Computed values

Within GGA-PBEsol, tetragonal Ba2InNbO6 [#123] ((001) biaxial strain, ε = +2%) (remark: doubtful: the gap is so narrow that the bands may be inverted) is found to have a hole effective mass mh* harmonically averaged over directions of 0.669 m₀.
monoclinic HfZrGe2O8 [#12] was studied in AM05, where its hole effective mass mh* harmonically averaged over directions equals 1.742 m₀.
tetragonal Ca2TiPbO6 [#123] was studied in r²SCAN (remark: doubtful), where its hole effective mass mh* harmonically averaged over directions equals 0.519 m₀.
tetragonal B3P2As [#119] (uniaxial strain ∥ [100]: -0.5%) was studied in GFN1-xTB (tight binding), where its hole effective mass mh* harmonically averaged over directions equals 0.222 m₀, its energy relative to the unstrained structure equals 0.316 meV per atom and its uniaxial stress σ (positive in tension) equals -1.650 GPa.
monoclinic BaPbTi2O6 [#6] (under biaxial strain of -1.5% in the (001) plane, other dimensions fixed) was studied in GGA-PBEsol, where its hole effective mass mh* harmonically averaged over directions equals 0.578 m₀, its energy relative to the unstrained structure equals 6.926 meV per atom and its average in-plane normal stress (+ tensile, − compressive) equals -5.855 GPa.
trigonal ordered SnS0.25Se1.75 [#156] was studied in rev-vdW-DF2 (remark: doubtful: the gap is so narrow that the bands may be inverted), where its hole effective mass mh* harmonically averaged over directions equals 0.506 m₀.
trigonal HgZn5S6 [#156] was studied in GGA-PBEsol, where its hole effective mass mh* harmonically averaged over directions equals 0.488 m₀.
orthorhombic Cs2Ni3P2I2 [#42] ((100) biaxial strain, ε = +1%) was studied in GGA-PBEsol (remark: doubtful), where its hole effective mass mh* harmonically averaged over directions equals 4.088 m₀.
monoclinic LaTaO4 [#13] (uniaxial strain ∥ [001]: +1%) was studied in WC, where its hole effective mass mh* harmonically averaged over directions equals 1.886 m₀, its energy relative to the unstrained structure equals 0.765 meV per atom and its uniaxial stress σ (positive in tension) equals 1.812 GPa.
Within GGA-PBEsol, monoclinic Pb2ZrGeN4 [#8] (under biaxial strain of -3% in the (100) plane, other dimensions fixed) is found to have a hole effective mass mh* harmonically averaged over directions of 0.640 m₀, an energy relative to the unstrained structure of 20.63 meV per atom and an average in-plane normal stress (+ tensile, − compressive) of -6.943 GPa.
B3Al2Sb5 [C2] was studied in GGA-PBE, where its hole effective mass mh* harmonically averaged over directions equals 0.177 m₀.
Within GGA-PBE, monoclinic Y2Sc3InN6 [#12] is found to have a hole effective mass mh* harmonically averaged over directions of 0.498 m₀, a Voigt–Reuss–Hill shear modulus of 114.9 GPa and a Hill Young's modulus EH of 282.5 GPa.
Within r²SCAN, rhombohedral ScGaAl2O6 [#146] (remark: doubtful) is found to have a hole effective mass mh* harmonically averaged over directions of 1.141 m₀.
SnO2 [P6222] was studied in GGA-PBEsol (remark: doubtful), where its hole effective mass mh* harmonically averaged over directions equals 5.470 m₀.
rhombohedral CuTaO3 [#167] was studied in vdW-DF2 (remark: doubtful), where its hole effective mass mh* harmonically averaged over directions equals 2.691 m₀.
Within GGA-PBE, monoclinic Ba4InNbO8 [#12] (under biaxial strain of +3% in the (100) plane, other dimensions fixed) (remark: doubtful) is found to have a hole effective mass mh* harmonically averaged over directions of 1.988 m₀.